{"compound": "WS2", "system": "free-standing 2D crystal, bilayer, 180° twist, S on top of S", "method": "PBE+D3(BJ)", "calculated Eg [eV]": 1.6}
{"compound": "MoS2", "system": "free-standing 2D crystal, bilayer, 180° twist, S on top of Mo", "method": "r2SCAN+rVV10", "CBM depth below vacuum [eV]": 4.3}
{"compound": "ZrS2", "system": "sheet, two layers, parallel, S over a deeper S", "method": "DFT-PBE", "E_vac − E_VBM [eV]": 6.3}
{"compound": "hexagonal CrFeCN", "space_group": "P-6m2", "system": "3:3 superlattice", "method": "DFT-PBE", "average DOS within approximately ±0.4 eV of the Fermi level [states/eV per atom]": 0.805, "spin polarization ratio near the Fermi energy [%]": 2.17}
{"compound": "In2GaSe4", "system": "free-standing 2D crystal, bilayer, parallel stacking, Se over Se", "method": "rev-vdW-DF2", "calculated Eg [eV]": 0.0}
{"compound": "trigonal TaNbC", "space_group": "P3m1", "method": "revPBE", "formation energy from the elements [eV per atom]": -0.6}
{"compound": "trigonal InAlAs2", "space_group": "P3m1", "method": "DFT-PBEsol", "volume [Å3/atom]": 25}
{"compound": "WSSe", "system": "sheet, two layers, parallel, S over a hollow", "method": "r2SCAN+D3(BJ)+SOC", "remark": "doubtful", "E_vac − E_VBM [eV]": 4.3}
{"compound": "monoclinic MnCoAs4", "space_group": "P2/m", "method": "DFT (LDA)", "magnetization M [Bohr magnetons per atom]": 0.1}
{"compound": "trigonal EuCd2SbAs", "space_group": "P-3m1", "system": "2:2 superlattice", "method": "MACE-MPA-0 (machine-learned potential)", "Voigt–Reuss–Hill shear modulus [GPa]": 16.69, "Young's modulus E in the Hill approximation [GPa]": 44.60, "elastic modulus C11 [GPa]": 77.56, "elastic modulus C12 [GPa]": 37.55, "elastic modulus C13 [GPa]": 28.74, "elastic modulus C33 [GPa]": 65.92}
{"compound": "orthorhombic RuNiSi2", "space_group": "Pmn2_1", "method": "PET-OMat-S (machine-learned potential)", "volume [Å3/atom]": 13}
{"compound": "tetragonal AlAg", "space_group": "P4/mmm", "system": "3:3 superlattice", "method": "PBEsol+SOC", "average DOS within approximately ±0.4 eV of the Fermi level [states/eV per atom]": 0.364}